Computed values

formula, system, theory, remark, integrated s spin density within the atom's PAW sphere [electrons], p component of the local spin magnetization in the PAW sphere [electrons]
"a-InGaZnO₄ (low density, 4.75 g/cc)", "O atom (neighbours Zn at 1.94 Å (which has 4 O), Ga at 1.95 Å (4 O), In at 2.13 Å (5 O), In at 2.44 Å (5 O); 2.93 Å from the defect) at an O vacancy (charge +1; the missing O was bonded to 1 In and 3 Zn; nearest metals In at 2.1 Å, Zn at 2.1 Å, Zn at 2.4 Å, Zn at 3.0 Å and Zn at 3.1 Å)", DFT-r2SCAN, a learned potential made the glass; it may ionize in a larger cell; this form is never the stable one in HSE06, 0.008, 0.028